First-principles data

r2SCAN+rVV10 predicts that C8H22N8NiO10 in P-1, No. 2 has an elastic constant C24 of 0.4 GPa, an elastic constant C25 of 0.1 GPa, an elastic constant C26 of -8.8 GPa, an elastic constant C34 of -6.1 GPa, an elastic constant C35 of -6.5 GPa and an elastic constant C36 of 4.9 GPa. DFT-r2SCAN predicts that YCuO3 (yttrium copper oxide) in Pnma, No. 62 has an elastic constant C11 of 158 GPa, an elastic constant C12 of 142 GPa, an elastic constant C13 of 77.6 GPa, an elastic constant C22 of 322 GPa, an elastic constant C23 of 111 GPa and an elastic constant C33 of 220 GPa. DFT-r2SCAN predicts that intermetallic BaMg2AgIn in I4mm, No. 107 (remark: elastically unstable) has an elastic constant C11 of 33.6 GPa, an elastic constant C12 of 40.6 GPa, an elastic constant C13 of 36.7 GPa, an elastic constant C33 of 40.8 GPa, an elastic constant C44 of 19.6 GPa and an elastic constant C66 of 13.0 GPa. DFT-r2SCAN gives Zn2Ti2SnO7 (zinc titanium tin oxide) in Cmcm, No. 63 an elastic constant C11 of 142 GPa, an elastic constant C12 of 67.8 GPa, an elastic constant C13 of 70.6 GPa, an elastic constant C22 of 72.8 GPa, an elastic constant C23 of 24.8 GPa and an elastic constant C33 of 137 GPa. DFT-r2SCAN gives CaPt4Au8 in I4/mmm an elastic constant C11 of 195 GPa, an elastic constant C12 of 72.2 GPa, an elastic constant C13 of 105 GPa, an elastic constant C33 of 173 GPa, an elastic constant C44 of 46.2 GPa and an elastic constant C66 of 9.1 GPa. DFT-r2SCAN predicts that Sr2Ta2O7 (strontium tantalum oxide) in Cmc2_1, No. 36 has an elastic constant C44 of 44.1 GPa, an elastic constant C55 of 106 GPa and an elastic constant C66 of 71.0 GPa. DFT-r2SCAN gives intermetallic YMgZn2 in P6_3/mmc, No. 194 an elastic constant C11 of 126 GPa, an elastic constant C12 of 34.3 GPa, an elastic constant C13 of 29.6 GPa, an elastic constant C33 of 147 GPa and an elastic constant C44 of 41.1 GPa. DFT-r2SCAN gives La2Co2Si2C in C2/m an elastic constant C44 of 74.0 GPa, an elastic constant C55 of 38.9 GPa, an elastic constant C66 of 50.5 GPa, an elastic constant C15 of -5.8 GPa, an elastic constant C25 of 6.8 GPa and an elastic constant C35 of -26.1 GPa. DFT-r2SCAN predicts that Sr2PtRuO6 (strontium platinum ruthenium oxide) in C2/m, No. 12 has an elastic constant C46 of 3.2 GPa. DFT-r2SCAN gives intermetallic NiZnAl4 in I4_1/amd, No. 141 an elastic constant C11 of 153 GPa, an elastic constant C12 of 75.1 GPa, an elastic constant C13 of 70.5 GPa, an elastic constant C33 of 179 GPa, an elastic constant C44 of 64.3 GPa and an elastic constant C66 of 73.6 GPa. r2SCAN+rVV10 gives ZnGa2Te4 (zinc gallium telluride) in I-42m, No. 121 an elastic constant C11 of 59.7 GPa, an elastic constant C12 of 34.6 GPa, an elastic constant C13 of 26.4 GPa, an elastic constant C33 of 56.9 GPa, an elastic constant C44 of 28.8 GPa and an elastic constant C66 of 37.0 GPa. DFT-r2SCAN gives intermetallic ZrCoAl in Pnma, No. 62 an elastic constant C11 of 202 GPa, an elastic constant C12 of 119 GPa, an elastic constant C13 of 113 GPa, an elastic constant C22 of 199 GPa, an elastic constant C23 of 120 GPa and an elastic constant C33 of 232 GPa. DFT-r2SCAN gives intermetallic LaAu3In in Cmcm, No. 63 an elastic constant C44 of 7.0 GPa, an elastic constant C55 of 26.3 GPa and an elastic constant C66 of 2.9 GPa. DFT-r2SCAN predicts that intermetallic Au8Ga in Immm, No. 71 has an elastic constant C44 of 5.7 GPa, an elastic constant C55 of 18.9 GPa and an elastic constant C66 of 16.5 GPa. r2SCAN+U gives Ba2CoInO5 (barium cobalt indium oxide) in P2_1, No. 4 an elastic constant C11 of 174 GPa, an elastic constant C12 of 50.2 GPa, an elastic constant C13 of 52.7 GPa, an elastic constant C22 of 109 GPa, an elastic constant C23 of 71.9 GPa and an elastic constant C33 of 85.1 GPa. r2SCAN+rVV10 predicts that Cs4CuAgAs2 (cesium copper silver arsenide) in C2/m, No. 12 has an elastic constant C11 of 33.2 GPa, an elastic constant C12 of 12.2 GPa, an elastic constant C13 of 19.3 GPa, an elastic constant C22 of 43.8 GPa, an elastic constant C23 of 8.5 GPa and an elastic constant C33 of 28.8 GPa. DFT-r2SCAN predicts that intermetallic TaNb5Mo6 in Immm, No. 71 has an elastic constant C44 of 57.1 GPa, an elastic constant C55 of 124 GPa and an elastic constant C66 of 57.0 GPa. DFT-r2SCAN predicts that SmPd2Ge2 in I4/mmm has an elastic constant C11 of 182 GPa, an elastic constant C12 of 67.2 GPa, an elastic constant C13 of 106 GPa, an elastic constant C33 of 185 GPa, an elastic constant C44 of 51.9 GPa and an elastic constant C66 of 32.1 GPa. DFT-r2SCAN gives Sr3Pd3In in Cmcm an elastic constant C11 of 85.3 GPa, an elastic constant C12 of 40.2 GPa, an elastic constant C13 of 42.3 GPa, an elastic constant C22 of 61.2 GPa, an elastic constant C23 of 34.2 GPa and an elastic constant C33 of 69.7 GPa. DFT-r2SCAN predicts that intermetallic YPt4Ga6 in P-6m2, No. 187 has an elastic constant C11 of 185 GPa, an elastic constant C12 of 124 GPa, an elastic constant C13 of 131 GPa, an elastic constant C33 of 183 GPa and an elastic constant C44 of 51.2 GPa. DFT-r2SCAN predicts that O6 Si2 Zr1 in C2/c, No. 15 has an elastic constant C46 of -7.3 GPa. r2SCAN+rVV10 gives C44H26 in P-1, No. 2 an elastic constant C44 of 10.4 GPa, an elastic constant C55 of 5.2 GPa, an elastic constant C66 of 3.5 GPa, an elastic constant C14 of -1.5 GPa, an elastic constant C15 of -0.5 GPa and an elastic constant C16 of 0.9 GPa. DFT-r2SCAN predicts that ordered Mg2In2.5Ga0.5 in P-1, No. 2 has an elastic constant C44 of 15.8 GPa, an elastic constant C55 of 16.0 GPa, an elastic constant C66 of 18.9 GPa, an elastic constant C14 of -3.0 GPa, an elastic constant C15 of -2.1 GPa and an elastic constant C16 of 3.6 GPa. DFT-r2SCAN gives F6 O4 S1 Te2 in P2_12_12_1, No. 19 an elastic constant C11 of 17.6 GPa, an elastic constant C12 of 7.1 GPa, an elastic constant C13 of 8.1 GPa, an elastic constant C22 of 26.8 GPa, an elastic constant C23 of 15.3 GPa and an elastic constant C33 of 24.0 GPa. DFT-r2SCAN predicts that C1 Fe2 Si2 Tm2 in C2/m, No. 12 has an elastic constant C44 of 76.7 GPa, an elastic constant C55 of 92.3 GPa, an elastic constant C66 of 111 GPa, an elastic constant C15 of -16.5 GPa, an elastic constant C25 of -2.2 GPa and an elastic constant C35 of 20.8 GPa. DFT-r2SCAN gives Ba3 C5 F2 La2 O15 in C2/m, No. 12 an elastic constant C44 of 35.3 GPa, an elastic constant C55 of 25.6 GPa, an elastic constant C66 of 31.1 GPa, an elastic constant C15 of 0.9 GPa, an elastic constant C25 of 9.6 GPa and an elastic constant C35 of 1.9 GPa. DFT-r2SCAN predicts that intermetallic Ba5ZnAl5 in P-6m2, No. 187 has an elastic constant C11 of 54.4 GPa, an elastic constant C12 of 12.6 GPa, an elastic constant C13 of 14.1 GPa, an elastic constant C33 of 53.4 GPa and an elastic constant C44 of 14.0 GPa. DFT-r2SCAN predicts that alpha-MgSO4 has an elastic constant C44 of 58.2 GPa, an elastic constant C55 of 62.3 GPa and an elastic constant C66 of 48.7 GPa. DFT-r2SCAN predicts that intermetallic Mg3Rh4Bi in R-3m, No. 166 has an elastic constant C11 of 241 GPa, an elastic constant C12 of 90.3 GPa, an elastic constant C13 of 82.2 GPa, an elastic constant C33 of 250 GPa, an elastic constant C44 of 67.8 GPa and an elastic constant C14 of -8.1 GPa. DFT-r2SCAN gives YAgF4 (yttrium silver fluoride) in P4/mmm, No. 123 an elastic constant C11 of 158 GPa, an elastic constant C12 of 74.8 GPa, an elastic constant C13 of 53.3 GPa, an elastic constant C33 of 125 GPa, an elastic constant C44 of 19.8 GPa and an elastic constant C66 of 47.2 GPa. DFT-r2SCAN predicts that intermetallic LaScRh2Ga2 in P-3m1, No. 164 has an elastic constant C11 of 175 GPa, an elastic constant C12 of 92.5 GPa, an elastic constant C13 of 65.4 GPa, an elastic constant C33 of 126 GPa, an elastic constant C44 of 40.8 GPa and an elastic constant C14 of 19.9 GPa. DFT-r2SCAN gives N5 O1 Sc6 in C2/m, No. 12 an elastic constant C44 of 160 GPa, an elastic constant C55 of 160 GPa, an elastic constant C66 of 164 GPa, an elastic constant C15 of 6.3 GPa, an elastic constant C25 of -5.0 GPa and an elastic constant C35 of 0.7 GPa.